Y2AgGa9 in P4/mmm by DFT (r2SCAN) -> resistivity times mean free path along worst axis 23.7 ×10⁻¹⁶ Ω m²
copper tin iodide Cu<sub>2</sub>SnI<sub>4</sub> in C2/m, no. 12 by r²SCAN+rVV10 -> electron mass (at 4° from the normal to the ab plane) 0.37 m_e, electron mass (along b) 0.41 m_e, electron mass (at 4° from a) 0.97 m_e
Cs2ReO2S2 in C2/c by r²SCAN+rVV10 -> field gradient Vzz (S) 8.46 ×10²¹ V/m², field gradient's asymmetry (S) 0.61, quadrupole coupling size (S) 14.2 MHz, highest NQR line (S) 7.53 MHz
C<sub>6</sub>H<sub>12</sub>N<sub>2</sub>O<sub>2</sub>S in P-1, no. 2 by r²SCAN+rVV10 -> bulk modulus 14 GPa
C<sub>13</sub>H<sub>16</sub>AgBrN<sub>2</sub> in P-1, no. 2 by r²SCAN+rVV10 shifted to the HSE06 gap -> refractive index at long wavelengths 1.76, electronic permittivity 3.09, refractive index at 589 nm 1.80, birefringence at long wavelengths 0.162, birefringence at 589 nm 0.180, Abbe number 27
Y<sub>2</sub>Zn intermetallic in Pnma, no. 62 by DFT (r2SCAN) -> width of hyperbolic range 0.00 eV, mean interband ε2 from 800 to 2500 nm 39
Rb3AlSe3 in C2/m by r²SCAN+rVV10 shifted to the HSE06 gap -> refractive index at 589 nm (at 32° from c) 1.97, refractive index at 589 nm (along b) 2.01, refractive index at 589 nm (at 45° from a) 2.03
potassium silver beryllium bromide KAgBeBr<sub>4</sub> in P2<sub>1</sub>/m, no. 11 by hybrid DFT (HSE06) -> computed band gap 4.41 eV
Sr<sub>2</sub>MgPt<sub>3</sub>Zn<sub>4</sub> intermetallic in P-4m2, no. 115 by DFT (r2SCAN) -> elastic constant (C11) 105 GPa, elastic constant (C12) 56.7 GPa, elastic constant (C13) 76.7 GPa, elastic constant (C33) 114 GPa, elastic constant (C44) 30.0 GPa, elastic constant (C66) 26.7 GPa
Ti<sub>4</sub>RhIr<sub>2</sub> intermetallic in R-3m, no. 166 by DFT (r2SCAN) -> interband ε2 (0.5 eV) 26, interband ε2 (0.75 eV) 30, interband ε2 (1 eV) 28, interband ε2 (1.25 eV) 26, interband ε2 (1.5 eV) 26, interband ε2 (2 eV) 20
P<sub>2</sub>SbY<sub>3</sub> in P-3m1, no. 164 by DFT (r2SCAN) -> energy of formation -1.68 eV per atom
copper phosphide Cu<sub>3</sub>P<sub>11</sub> in Cm, no. 8 by DFT (r2SCAN) -> hole mass (at 13° from c) 0.25 m_e, hole mass (along b) 0.66 m_e, hole mass (at 13° from the normal to the bc plane) 1.4 m_e
TiCu<sub>5</sub>Sn<sub>2</sub> intermetallic in P4/mmm, no. 123 by DFT (r2SCAN) -> unscreened plasma energy of free electrons 4.60 eV, least unscreened plasma energy over polarisations 3.69 eV, lowest plasmon 14.56 eV, plasmonic quality −ε1/ε2 at 633 nm 0.01, sunlight absorbed by an opaque piece 41 %, daylight through a 10 nm film 18 %
barium silver palladium oxide Ba<sub>3</sub>AgPdO<sub>6</sub> in R-3c, no. 167 by DFT (r2SCAN) -> field gradient Vzz (O) 9.77 ×10²¹ V/m², field gradient's asymmetry (O) 0.78, quadrupole coupling size (O) 6.05 MHz, highest NQR line (O) 1.66 MHz
magnesium zinc gallium germanide Mg<sub>3</sub>ZnGa<sub>3</sub>Ge<sub>2</sub> in P-62m, no. 189 by DFT (r2SCAN) -> field gradient Vzz (Ge) -6.73 ×10²¹ V/m², field gradient's asymmetry (Ge) 0.00, quadrupole coupling size (Ge) 31.9 MHz, highest NQR line (Ge) 5.32 MHz
barium palladium copper antimonide Ba<sub>2</sub>Pd<sub>4</sub>CuSb<sub>3</sub> in P-4m2, no. 115 by DFT (r2SCAN) -> nearest neighbours (Pd–Cu) 2.65 Å, nearest neighbours (Pd–Sb) 2.65 Å, nearest neighbours (Ba–Cu) 3.50 Å
BaPd<sub>2</sub>Sn intermetallic in Pmmn, no. 59 by DFT (r2SCAN) -> bulk modulus 53 GPa
Sc3BO6 in Cmc21 by DFT (r2SCAN) -> electrons per atom (filled shells, Sc 3d) 1.2, band centre from the valence band top (filled shells, Sc 3d) -2.80 eV, electrons per atom (filled shells, B 2p) 1.0, band centre from the valence band top (filled shells, B 2p) -4.84 eV, electrons per atom (filled shells, O 2p) 5.0, band centre from the valence band top (filled shells, O 2p) -2.50 eV
rubidium indium oxide RbInO in Cmcm, no. 63 by DFT (r2SCAN) -> energy of formation -1.23 eV per atom
YGaBr in P-3m1 by r²SCAN+rVV10 -> field gradient Vzz (Br) -2.39 ×10²¹ V/m², field gradient's asymmetry (Br) 0.00, quadrupole coupling size (Br) 17.9 MHz, highest NQR line (Br) 8.94 MHz
YNi<sub>4</sub>Sn intermetallic in Cmmm, no. 65 by DFT (r2SCAN) -> elastic constant (C11) 220 GPa, elastic constant (C12) 98.8 GPa, elastic constant (C13) 103 GPa, elastic constant (C22) 257 GPa, elastic constant (C23) 92.1 GPa, elastic constant (C33) 264 GPa
titanium telluride Ti<sub>2</sub>Te<sub>3</sub> in P-31c, no. 163 by r²SCAN+rVV10 -> states at the Fermi level 0.46 per eV per atom
titanium vanadium oxide TiVO<sub>4</sub> in Cm, no. 8 by r²SCAN+U -> elastic constant (C44) 61.3 GPa, elastic constant (C55) 76.4 GPa, elastic constant (C66) 37.8 GPa, elastic constant (C15) -18.1 GPa, elastic constant (C25) 1.6 GPa, elastic constant (C35) -9.3 GPa
lanthanum palladium silicide La<sub>2</sub>Pd<sub>6</sub>Si in Immm, no. 71 by DFT (r2SCAN) (remark: elastically unstable) -> elastic constant (C11) 152 GPa, elastic constant (C12) 128 GPa, elastic constant (C13) 90.5 GPa, elastic constant (C22) 152 GPa, elastic constant (C23) 96.3 GPa, elastic constant (C33) 184 GPa